Calculated properties

compound & symmetry & case & functional & remark & result \\
\hline
P-doped SiC (2.2×10¹³ cm⁻³) under +0.6% strain & - & - & VASP (r²SCAN) & the next with an even envelope & ΔE to the next level 32.4 meV \\
α-PbO2-type germanium(IV) oxide & Pbcn, No. 60 & ion: Cu, by: interstitial, directions: 1 & r²SCAN (on a learned potential's structures, which DFT didn't relax again where its forces were small, with any size correction from that potential's own relaxations) & - & Cu interstitial migration energy E_m 0.60 eV \\
Ca2MgH2O2 & I4/mmm, No. 139 & - & r²SCAN+rVV10 & - & E_form -1.9 eV atom⁻¹ \\
LaNb3Mo(001) & P4/nmm, No. 129 & - & GGA-PBE & - & WF 2.7 eV \\
CuGaO2, doped with 10^18.5 cm⁻³ Li, grown at 900 °C with anion share 0.54 and copper share 1 & - & - & VASP (PBEsol with hybrid band edges) & - & log₁₀ of the concentration of compensating charges in cm⁻³ 17.64 \\
NV⁻ in 3C-SiC with side Sn and back Sn at (+1.2, +0.6, 0)% strain, 5.82% ¹³C and 1% ²⁹Si & - & - & r²SCAN with broken-symmetry determinants & - & energy of the S = 0 state relative to the S = 1 state 0.11 eV \\
UIrGa & P-62m, No. 189 & - & GGA-PBEsol & - & Hubbard-I f-to-conduction-band excitation energy 2.8 eV \\
LuOCl & P4/nmm & - & HSE & - & calculated band gap 6.5 eV \\
Cs2NiCuAs2(010) & Pmc21, No. 26 & - & r²SCAN & - & WF 2.1 eV \\
PaRuSi2 & Cmcm, No. 63 & - & r²SCAN & - & E_form -0.8 eV atom⁻¹ \\
TmScBC2 & I4mm, No. 107 & - & r²SCAN & 4f moments left out & net magnetization 0.0 μB/atom \\
ZrN/1.8 nm HfO2/0.7 nm SiO2 gate stack (cap plane: 1 Zr, O-plane vacancies: 3, contact-plane vacancies: 4) & - & - & GGA-PBEsol & - & work of separation 9.30 J/m² \\
Pd3Pb4 & P-3m1, No. 164 & - & r²SCAN+rVV10 & - & E_form -0.2 eV atom⁻¹ \\
ScSn2 & I41/amd & - & r²SCAN & - & theoretical density 6.64 g cm⁻³; cohesive energy (E_coh) 3.99 eV atom⁻¹; electronic density of states at the Fermi level N(E_F) 0.475 per eV per atom \\
MgGe14MoO32 & Cmmm, No. 65 & - & r²SCAN+rVV10 & - & volume 9 A^3/atom \\
fourfold-coordinated vacancy adjacent to one Y dopant in polar HfO2 at Δμ(O) = −4.5 eV & - & - & our DFT code (r²SCAN, Freysoldt) & - & thermal ionisation energy of the first trapped electron 2.10 eV; U_eff 0.461 eV; E_bind 0.695 eV \\
CaLu2O4 & Fd-3m, No. 227 & - & GGA-PBEsol & - & E_form -3.4 eV atom⁻¹ \\
Cu3Mg2SbO6 & C2/m, No. 12 & - & HSE & - & calculated band gap 2.5 eV \\
BaSn2H & P3m1, No. 156 & - & r²SCAN+rVV10 & - & theoretical density 5.71 g cm⁻³; formation energy with respect to competing phases 106 meV/atom; cohesive energy (E_coh) 3.31 eV atom⁻¹; electronic density of states at the Fermi level N(E_F) 0.39 per eV per atom \\
Pd2Pt3Ga & P63/mcm, No. 193 & - & GGA-PBEsol & - & theoretical density 16.37 g cm⁻³; electronic density of states at the Fermi level N(E_F) 0.71 per eV per atom \\
AcIr & Cmcm, No. 63 & - & GGA-PBE & - & volume 27 A^3/atom \\
Li2TlCl3 & Immm, No. 71 & - & r²SCAN+rVV10 & - & theoretical density 4.10 g cm⁻³; formation energy with respect to competing phases 21 meV/atom; cohesive energy (E_coh) 3.39 eV atom⁻¹ \\
MoS2–WS2 alloy (30% WS2) doped with Nb to 10^20.7 cm⁻³, grown at 800 °C, anion share 1 and a hydrogen partial pressure of 10^−4 bar, with a post-growth anneal at 675 °C & - & - & our DFT code (r²SCAN) & hydrogen from H2 or its compound with the anion, whichever gives it the lower chemical potential; in holes, at the solubility limit & log10 of the maximum achievable doping in cm⁻³ 20.47 \\
WIr2 & C2/m, No. 12 & - & r²SCAN & - & E_form -0.3 eV atom⁻¹ \\
LiOH·H2O & C2/m & - & r²SCAN & - & calculated smallest valence-to-conduction band separation at the same k-point 5.64 eV \\
AcS(21-30) & P63/mmc, No. 194 & - & r²SCAN+rVV10 & - & surface energy per unit area 1.0 J/m² \\
Ag2CdSnS4 & Pmn21, No. 31 & - & r²SCAN & - & volume 25 A^3/atom \\
rosiaite-type calcium metaantimonate & - & - & r²SCAN & - & theoretical density 5.24 g cm⁻³; formation energy with respect to competing phases -78 meV/atom; cohesive energy (E_coh) 4.76 eV atom⁻¹ \\
In2ThBr6 & C2/c, No. 15 & - & r²SCAN+rVV10 & - & E_form -1.4 eV atom⁻¹ \\
RbPd5Pb3 & P4/mmm, No. 123 & - & r²SCAN & - & E_form -0.3 eV atom⁻¹ \\
iridium containing trace antimony at 745 °C under an applied −0.3 GPa & - & - & our DFT code (LDA) & positive pressure is hydrostatic tension & solute–vacancy binding energy 0.523 eV; relaxation volume V_rel of the solute atom 4.91 Å3; pre-exponential frequency factor 2.29 THz; solute diffusion coefficient as log₁₀ D (D in cm²/s) -20.28 \\
Ca2(CN2)Cl2 & C2/m & - & r²SCAN & - & net magnetization 0.0 μB/atom \\